Simulation summary

orthorhombic BiAsS3 (space group #62) | r2SCAN+rVV10 | CBM effective mass: 0.37 m0
orthorhombic Ca2GeSe3 (space group #71) | r2SCAN+rVV10 | CBM effective mass: 0.17 m0
monoclinic NaClF6 (space group #12) | r2SCAN meta-GGA | CBM effective mass: 4.80 m0
SbP3O9 (space group Cc) | r2SCAN meta-GGA | CBM effective mass: 1.40 m0